Calculated properties

We ran r2SCAN+rVV10 on RbHgPuSe$_3$ (space group Cmcm, orthorhombic) and found that its density of states effective mass for electrons is 5.2 m_0, its conduction band effective density of states N$_c$ at 300 K is 3e+20 cm^-3, its energy offset of the next same-spin conduction band is 0.03 eV, its energy of the opposite-spin conduction band minimum above the CBM is 0.14 eV, its hole effective mass m$_h$* is 1.1 m_0 and its hole DOS effective mass is 0.79 m_0.
We ran r2SCAN+rVV10 on C$_{13}$H$_{10}$O$_4$S$_2$ (space group P2$_1$/m, monoclinic) and found that its density of states effective mass for electrons is 3.6 m_0, its conduction band effective density of states N$_c$ at 300 K is 1.7e+20 cm^-3, its CB1–CB2 separation is 0.03 eV, its hole effective mass m$_h$* is 1.7 m_0, its hole DOS effective mass is 2.8 m_0 and its effective DOS N$_v$ (T = 300 K) is 1.2e+20 cm^-3.
We ran r2SCAN+rVV10 on CH$_2$ClF (chlorofluoromethane) (space group P2$_1$, monoclinic) and found that its density of states effective mass for electrons is 4.3 m_0, its conduction band effective density of states N$_c$ at 300 K is 2.3e+20 cm^-3, its CB1–CB2 separation is 0.43 eV, its hole effective mass m$_h$* is 3.9 m_0, its hole DOS effective mass is 12 m_0 and its effective DOS N$_v$ (T = 300 K) is 1e+21 cm^-3.
We ran r2SCAN+rVV10 on Li$_2$PbTcCl$_8$ (space group P$\bar{1}$, triclinic) and found that its density of states effective mass for electrons is 18 m_0, its conduction band effective density of states N$_c$ at 300 K is 2e+21 cm^-3, its energy offset of the next same-spin conduction band is 0.08 eV, its hole effective mass m$_h$* is 2.4 m_0, its hole DOS effective mass is 4.3 m_0 and its effective DOS N$_v$ (T = 300 K) is 2.2e+20 cm^-3.
We ran r²SCAN on CuGa$_2$O(SeO$_3$)$_3$ (space group Pmna, orthorhombic) and found that its density of states effective mass for electrons is 9.0 m_0, its conduction band effective density of states N$_c$ at 300 K is 6.8e+20 cm^-3, its energy offset of the next same-spin conduction band is 0.05 eV, its hole effective mass m$_h$* is 4.4 m_0, its hole DOS effective mass is 6.2 m_0 and its effective DOS N$_v$ (T = 300 K) is 3.8e+20 cm^-3.
We ran r2SCAN+rVV10 on Cs$_3$NpBr$_6$ (space group P2$_1$/c, monoclinic) and found that its density of states effective mass for electrons is 15 m_0, its conduction band effective density of states N$_c$ at 300 K is 1.5e+21 cm^-3, its energy offset of the next same-spin conduction band is 0.00 eV, its energy of the opposite-spin conduction band minimum above the CBM is 0.78 eV, its hole DOS effective mass is 13 m_0 and its effective DOS N$_v$ (T = 300 K) is 1.2e+21 cm^-3.
We ran r2SCAN+U on Li$_3$FeIn$_2$O$_6$ (space group C2/m, monoclinic) and found that its density of states effective mass for electrons is 7.2 m_0, its conduction band effective density of states N$_c$ at 300 K is 4.9e+20 cm^-3, its energy offset of the next same-spin conduction band is 0.02 eV, its hole effective mass m$_h$* is 4.2 m_0, its hole DOS effective mass is 5.6 m_0 and its effective DOS N$_v$ (T = 300 K) is 3.3e+20 cm^-3.
We ran r²SCAN on RbTiIO$_6$ (space group P312, trigonal) and found that its density of states effective mass for electrons is 1.3 m_0, its conduction band effective density of states N$_c$ at 300 K is 3.8e+19 cm^-3, its CB1–CB2 separation is 1.51 eV, its hole effective mass m$_h$* is 8.9 m_0, its hole DOS effective mass is 20 m_0 and its effective DOS N$_v$ (T = 300 K) is 2.2e+21 cm^-3.
When ZnB9N (space group R-3m) is calculated with r²SCAN, the density of states effective mass for electrons is 0.62 m_0, the conduction band effective density of states N$_c$ at 300 K is 1.2e+19 cm^-3, the CB1–CB2 separation is 0.97 eV, the hole effective mass m$_h$* is 0.52 m_0, the hole DOS effective mass is 0.62 m_0 and the effective DOS N$_v$ (T = 300 K) is 1.2e+19 cm^-3.
When Ga-1212 Sr$_2$EuCu$_2$GaO$_7$ is calculated with r²SCAN, the density of states effective mass for electrons is 14 m_0, the conduction band effective density of states N$_c$ at 300 K is 1.3e+21 cm^-3, the energy offset of the next same-spin conduction band is 0.00 eV, the energy of the opposite-spin conduction band minimum above the CBM is 0.25 eV, the hole effective mass m$_h$* is 0.71 m_0 and the hole DOS effective mass is 2.3 m_0.
When HfVSi$_2$O$_7$ (space group C2, monoclinic) is calculated with r2SCAN+U, the density of states effective mass for electrons is 0.86 m_0, the conduction band effective density of states N$_c$ at 300 K is 2e+19 cm^-3, the energy offset of the next same-spin conduction band is 0.50 eV, the hole DOS effective mass is 27 m_0, the effective DOS N$_v$ (T = 300 K) is 3.6e+21 cm^-3 and the energy separation to the next valence band of the same spin is 0.00 eV.
We ran r2SCAN+rVV10 on C22H14Br2N2 (space group Pnc2) and found that its density of states effective mass for electrons is 12 m_0, its conduction band effective density of states N$_c$ at 300 K is 9.8e+20 cm^-3, its CB1–CB2 separation is 0.00 eV, its hole effective mass m$_h$* is 4.5 m_0, its hole DOS effective mass is 3.5 m_0 and its effective DOS N$_v$ (T = 300 K) is 1.6e+20 cm^-3.
When TlEu(SO$_4$)$_2$ (space group P2/c, monoclinic) is calculated with r²SCAN, the density of states effective mass for electrons is 20 m_0, the conduction band effective density of states N$_c$ at 300 K is 2.2e+21 cm^-3, the energy offset of the next same-spin conduction band is 0.00 eV, the energy of the opposite-spin conduction band minimum above the CBM is 3.93 eV, the hole effective mass m$_h$* is 17 m_0 and the hole DOS effective mass is 10 m_0.
We ran r2SCAN+U on K$_2$MnGeF$_6$ (space group R$\bar{3}$, rhombohedral) and found that its density of states effective mass for electrons is 1.4 m_0, its conduction band effective density of states N$_c$ at 300 K is 4e+19 cm^-3, its energy offset of the next same-spin conduction band is 0.17 eV, its hole effective mass m$_h$* is 2.1 m_0, its hole DOS effective mass is 4.5 m_0 and its effective DOS N$_v$ (T = 300 K) is 2.4e+20 cm^-3.
We ran r²SCAN on Ca$_2$ZnN$_2$ (space group C2/m, monoclinic) and found that its density of states effective mass for electrons is 0.30 m_0, its conduction band effective density of states N$_c$ at 300 K is 4.2e+18 cm^-3, its CB1–CB2 separation is 1.93 eV, its hole effective mass m$_h$* is 1.4 m_0, its hole DOS effective mass is 2.4 m_0 and its effective DOS N$_v$ (T = 300 K) is 9.5e+19 cm^-3.
We ran r2SCAN+U on InVBr$_2$F (space group P4/mmm, tetragonal) and found that its density of states effective mass for electrons is 0.25 m_0, its conduction band effective density of states N$_c$ at 300 K is 3.1e+18 cm^-3, its energy offset of the next same-spin conduction band is 1.12 eV, its hole effective mass m$_h$* is 7.3 m_0, its hole DOS effective mass is 18 m_0 and its effective DOS N$_v$ (T = 300 K) is 1.9e+21 cm^-3.